Computed values

Compound	System	Method	Remark	Result
amorphous phase of In-Ga-Zn-O with 1:1:2 cation stoichiometry	O atom (neighbours Zn at 1.98 Å (which has 4 O), Zn at 2.01 Å (4 O), Zn at 2.12 Å (4 O), In at 2.25 Å (5 O); 2.31 Å from the defect) at interstitial H (charge 0; as H on metal; nearest metals Zn at 1.8 Å, Zn at 2.4 Å, Zn at 2.4 Å, Zn at 2.7 Å and Zn at 3.1 Å)	r2SCAN	a learned potential made the glass; this form is never the stable one in HSE06	¹⁷O Fermi contact term -47.0 MHz; principal ¹⁷O hyperfine coupling constant of smallest magnitude -23.0 MHz; intermediate-magnitude ¹⁷O A-tensor principal component -23.0 MHz; principal ¹⁷O hyperfine coupling constant of largest magnitude -95.0 MHz
reaction SiCH3* + H* → CH4* + Si* on Si-terminated hexagonal MoSi2(10-11)	-	optB88-vdW//rev-vdW-DF2	the same calculation in rev-vdW-DF2 missed its lab check	activation barrier with respect to the separately adsorbed reactants 2.18 eV
the gas-phase dissociation SiH2(C2H4) → SiH2 + C2H4	-	PBE0-D3(BJ)//ωB97X-D3(BJ)	not checked against measurements	BDE at 0 K 2.16 eV
gaseous bis(trimethylsilyl)selenium (Se(SiMe3)2)	C atom (bonded to 3 H and Si; one of 6 alike), isolated molecule	r2SCAN on r2SCAN+rVV10 geometries	-	initial-state Bader charge of C (no core hole) -0.72 e; atoms-in-molecules (AIM) charge on C with the core vacancy present and its charge counted -1.40 e; highest minus lowest initial-state C 1s core-level shift (CLS) among like atoms 0.12 eV
SbH₃ on an otherwise clean Cu(111) surface	coverage 1.14 per nm², intact	r2SCAN+rVV10	this method missed its lab check; at best metastable, as a reacted form is lower in r2SCAN+rVV10	binding energy to the surface (negative if bound) -0.87 eV
acid hydrolysis of the Ga–As bond in the GaAs cluster model Ga(OH)₂(H₂O)-AsH₂ by aqueous H₃O⁺	3 further explicit waters, etchant at 1 mol/L, hydrolysis	ωB97M-V/SMD//B3LYP-D4	this method missed its lab check; the metal has fewer neighbors than in many solids, so may react far more easily than its film; the metal may hold too few waters; ωB97M-V's barriers on metals are below measured ones	overall free-energy barrier ΔG‡ (25 °C, largest climb from the reactants or any earlier minimum) 73.2 kJ/mol; log10 of the pseudo-first-order Eyring rate constant per bond in s⁻¹ at 25 °C and 1 mol/L etchant 0.0
gaseous [InCl2(NEt2)]2	-	PBE0-D3(BJ)	-	interatomic distance between the central indium atom and the chlorine atom of the ligand 2.337 Å; interatomic distance between the central indium atom and the nitrogen atom of the ligand 2.196 Å; IAO net atomic charge on the central indium atom 0.96 e; Bader partial charge on the In centre 1.64 e; spacing between the two central atoms 3.173 Å
amorphous In-Ga-Zn oxide (In:Ga:Zn = 1:3:2)	O atom (bonded to 1 In, 1 Ga and 1 Zn; 2.50 Å from the defect) at an O vacancy holding one H (charge -1; as H on metal; the missing O was bonded to 1 In, 1 Ga and 2 Zn; nearest metals Ga at 1.5 Å, Zn at 1.9 Å, Zn at 2.6 Å, In at 2.7 Å and Ga at 3.6 Å)	r2SCAN	such values missed their lab check; a learned potential made the glass; it may ionize in a larger cell; metals trap two of the electrons, and in HSE06 such forms are almost never as stable as charge +1	electric quadrupole coupling constant C_Q of the O-17 nucleus 4.49 MHz; asymmetry ηQ of the quadrupole coupling tensor 0.07
bare MgO(100) surface	surface O atom (bonded to 4 Mg, and to Zr of the adsorbate; 0.6 Å above the adsorbate-free surface's top heavy atom) beside intact adsorbed ZrCp(NMe2)3, coverage 0.71 per nm²	r2SCAN ΔSCF on r2SCAN+rVV10 geometries	its lab check passed, but had no case like this; a bond of the surface opens	O 1s XPS peak position on a binding-energy scale zeroed at the adsorbate-free surface's vacuum level and calibrated with one measured line 533.94 eV; EB(O 1s) − EB(substrate O 1s) 0.07 eV; initial-state component of the O 1s binding energy shift with respect to the substrate line 0.78 eV; O 1s XPS shift due to final-state effects, measured from the substrate's own peak -0.71 eV
Si(111), with one H on each top Si atom	etch step (*Si)3SiH + F2(g) → (*Si)3SiF + HF(g) (F2 replacing H), 1.15 nm² cell	rev-vdW-DF2//r2SCAN+rVV10	not checked against measurements	ΔEr from isolated reactants to desorbed products -6.41 eV; energy of reaction from the isolated reactants to the adsorbed products, without desorption -6.53 eV; desorption energy of the gaseous reaction product 0.12 eV
reaction Ir(SiH₃)(CO)₃⁺(g) → Ir(CO)₃⁺(g) + SiH₃(g)	-	ωB97M-V//ωB97X-D3(BJ)	not checked against measurements	dissociation energy (T = 0 K) 2.54 eV
La-doped polar orthorhombic Hf₀.₅Zr₀.₅O₂ (Pca2₁) with La on 6.25% of cation sites and charge-compensating vacancies on 1.56% of O sites	(001) film at -2% biaxial strain, one quasi-random Hf15Zr15La2O63 cell, uniform polarization reversal through the tetragonal structure	r2SCAN	not checked against measurements; the tetragonal structure is distorted	ferroelectric switching barrier 61.3 meV per formula unit; total energy change on polarization reversal with the dopant configuration frozen 46.5 meV per formula unit; Ps along c (ΔP/2) 50.5 μC/cm²
gas-phase dissociative electron attachment e⁻ + TaMe4 → TaMe3 + CH3⁻	-	PBE0-D3(BJ)//ωB97X-D3(BJ)	not checked against measurements; a structure keeps a stray imaginary mode; a ground state's spin is unsure	thermochemical threshold at 0 K 3.14 eV
methylated amorphous SiO₂ with 2.8 Si-CH₃/nm² and 1.4 OH/nm² (model of SiOCH)	reaction O-H* + Ta(NtBu)(NMe2)3 → O-Ta(NtBu)(NMe2)2* + HNMe2 (Ta(NtBu)(NMe2)3 = (tert-butylimido)tris(dimethylamido)tantalum), 1.45 nm² cell	HSE06-D3(BJ)//r2SCAN+rVV10	not checked against measurements; one patch of a glass that a learned potential made; the slab may have a lower form	reaction energy before product desorption, relative to the separated reactants -2.21 eV; overall energy change of reaction from isolated reactants to isolated products -1.66 eV; reaction energy for desorption of the gaseous product 0.55 eV
clean W(110) vs. amorphous SiO₂ with 4.1 OH/nm²	initial uptake of tetrakis(ethylmethylamido)hafnium after the inhibitor acetic acid (100 Pa; a layer with a one-molecule gap in each cell wherever it stays), precursor at 10 Pa	transition-state theory on rev-vdW-DF2//r2SCAN+rVV10 (no better than guessing on published processes)	this method missed its lab check on sticking probabilities; first steps on ideal surfaces, not a film's selectivity; one patch of a glass that a learned potential made; the slab has a lower form; this approach missed its lab check on selectivity; uptake on SiO2 is rough; uptake on W(110) is rough	orders of magnitude by which uptake on W(110) is faster than on SiO₂ at 150 °C -24.0
N on O's site in amorphous Ga-Zn oxide (Ga:Zn = 5:1)	at an O site originally bonded to Ga at 1.82 Å, Ga at 1.84 Å, Ga at 1.95 Å	HSE06	a learned potential made the glass; not checked against measurements, and a related check on crystals missed; a single hole may be bound too weakly; one site in one model; may include the glass's own relaxation; includes a lasting rearrangement of the glass	donor ionization energy (0/+) 0.37 eV; donor level (0/+) above Ev 2.98 eV
Rh(CH3C(O)CC(CH3)O)(acac)2 adsorbed on Al/Rh-terminated RhAl(110)	acac: acetylacetonate	rev-vdW-DF2	the surface itself rearranges; close to its periodic image, so may depend on the cell's size	length of the longest Rh-O bond within the adsorbed species 2.32 Å; length of the longest C-O bond within the adsorbed species 1.49 Å; length of the Rh–C bond in the adsorbed state 2.00 Å
Si atom adsorbed on the Mo(110) surface	-	optB88-vdW//rev-vdW-DF2	the same calculation in rev-vdW-DF2 missed its lab check	formation energy relative to SiH₄(g) and H₂(g) -1.05 eV
(112̄0) facet of α-AlF₃	ligand transfer F* + HCl → Cl* + HF, which hands Cl to a top Al atom (originally bonded to 5 F), 1.39 nm² cell	rev-vdW-DF2//r2SCAN+rVV10	not checked against measurements	energy of adsorption before the reaction step (negative if bound) -0.71 eV; ΔEr from isolated reactants to desorbed products 0.28 eV; energy of reaction from the isolated reactants to the adsorbed products, without desorption -0.83 eV; desorption energy of the gaseous reaction product 1.11 eV
adsorbed rhodium cluster of 4 atoms on clean α-Al₂O₃(0001)	lowest form found, unreacted with the surface	PBEsol	the same calculation in r2SCAN+rVV10 missed its lab check; the flat form isn't level	−E_form per atom of the adsorbed cluster, relative to isolated adatoms (positive = stable) 1.74 eV; dissociation energy for loss of one atom as an isolated adatom 3.21 eV; ΔE per atom relative to bulk metal 2.47 eV; per-atom atomisation energy of the adsorbed cluster into gas-phase atoms, leaving the clean slab 4.21 eV; fragmentation energy into adsorbed clusters of 2 and 2 atoms 3.74 eV
amorphous InGaZnO₄ (a-InGaZnO₄)	O atom (neighbours Zn at 2.02 Å (which has 4 O), In at 2.13 Å (5 O), In at 2.14 Å (6 O), In at 2.27 Å (6 O)), defect-free, quenched sample 2, 1 eV broadening, energy scale calibrated to ZnO's measured peak	LAK with a full core hole on r2SCAN geometries	such values missed their lab check; a learned potential made the glass	O K-edge NEXAFS peak position (5th of 5) 545.9 eV
the third intermediate in the aqueous cleavage of the Si-O bond of SiF3-OSi(OSiH3)3 (a cluster model of SiO2) by HF with H3O⁺	3 further explicit waters, etchant at 1 mol/L, its parts already together, associative path; at this point: adduct	B3LYP-D4/C-PCM	-	r(Si–O_leaving) 1.898 Å
Dy-doped wurtzite AlN with Dy on 33.3% of cation sites	stress-free, one quasi-random Al32Dy16N48 cell, uniform polarization reversal through the layered hexagonal structure	r2SCAN	not checked against measurements	ferroelectric switching barrier 232.1 meV per formula unit; total energy change on polarization reversal with the dopant configuration frozen 2.1 meV per formula unit; Ps along c (ΔP/2) 107.7 μC/cm²
pristine AlN(101̄0)	recoil ejection of N from the surface, kick 50° from the outward normal at a random open azimuth to the N atom, which has 3 N-Al bonds to the surface and is outermost, 0.93 nm² cell at 0 K	r2SCAN molecular dynamics	not checked against measurements; from the kinematics of one elastic head-on hit from behind, so not a sputtering threshold	lowest helium ion kinetic energy that can impart the threshold recoil 14.9 eV; lowest neon ion kinetic energy that can impart the threshold recoil 10.7 eV; lowest argon ion kinetic energy that can impart the threshold recoil 13.4 eV; lowest krypton ion kinetic energy that can impart the threshold recoil 21.0 eV; lowest xenon ion kinetic energy that can impart the threshold recoil 29.6 eV; electron energy Ee required to produce the threshold recoil in a head-on elastic collision 62.1 keV
adsorbed CF on W(110)	-	rev-vdW-DF2	this method missed its lab check	E_f [CH₄(g)/HF(g)/H₂(g) reference] 0.85 eV
O dangling bond (backed by one Si) near the interface of SiO2 on the polar faces of 4H-SiC	3.3 Å into the amorphous SiO2 from interface 1, the Si face, (0001), of 4H-SiC against SiO2, total charge 0, reaction: O-H → bare O + H in a nearby bond	r2SCAN	one path at one site in one model; the bonds that change differ from those named; not checked against measurements	ΔE‡ (forward) 2.60 eV; reverse energy barrier 0.94 eV; reaction energy 1.66 eV
amorphous Ga₂O₃ (a-Ga₂O₃)	Ga atom (bonded to 5 O; 3.54 Å from the defect) at an O vacancy (charge +2; the missing O was bonded to 3 Ga; nearest metals Ga at 2.1 Å, Ga at 2.4 Å, Ga at 3.0 Å, Ga at 3.2 Å and Ga at 3.5 Å)	LAK on r2SCAN geometries	such values missed their lab check; a learned potential made the glass; the structure isn't a minimum in HSE06; includes a lasting rearrangement of the glass	C_Q(⁷¹Ga) -11.6 MHz
wurtzite GaN with Sc on 16.7% of the cation sites	(0001) film at -3% biaxial strain, one quasi-random Ga40Sc8N48 cell	PBEsol	not checked against measurements	stiffened longitudinal acoustic velocity along c 7.92 km/s
electron-induced dipolar dissociation of gaseous ZrI₂ into I⁻ and ZrI⁺	-	PBE0-D3(BJ)//ωB97X-D3(BJ)	not checked against measurements	thermochemical threshold at 0 K 7.37 eV
amorphous In-Ga-Zn oxide (In:Ga:Zn = 1:1:4)	Zn atom (bonded to 5 O; to 4 O without the defect; 3.66 Å from the defect) at an O vacancy holding one H (charge -1; as H on metal; the missing O was bonded to 1 Ga and 3 Zn; nearest metals Ga at 1.7 Å, Zn at 2.0 Å, Zn at 2.5 Å, Zn at 2.6 Å and Zn at 3.3 Å)	r2SCAN	such values missed their lab check; a learned potential made the glass; it may ionize in a larger cell; metals trap two of the electrons, and in HSE06 such forms are almost never as stable as charge +1; includes a lasting rearrangement of the glass	⁶⁷Zn quadrupolar coupling constant C_Q 16.1 MHz; asymmetry ηQ of the quadrupole coupling tensor 0.81
gaseous AlCl2(hfac)⁺	doublet, cation of: dichloro(hexafluoroacetylacetonato)aluminium	ωB97X-D3(BJ)	-	centre-to-ligand Al–Cl distance 2.045 Å; centre-to-ligand Al–O distance 1.916 Å; chlorine–aluminum–chlorine angle 136 deg; minimum bond angle θ(Cl–Al–O) 105 deg; maximum bond angle θ(Cl-Al-O) 106 deg; oxygen–aluminum–oxygen angle 90 deg
monoclinic P21/c HfO₂ with 12.5% cation-site Gd doping and 3.12% of O sites vacant for charge compensation	clamped to the polar phase's (001) plane at 0% biaxial strain, in its own lowest orientation, one quasi-random Hf28Gd4O62 cell	r2SCAN+rVV10	-	average Born effective charge of Gd 3.97 e; average Born effective charge of Hf 5.08 e; average Born effective charge of O -2.55 e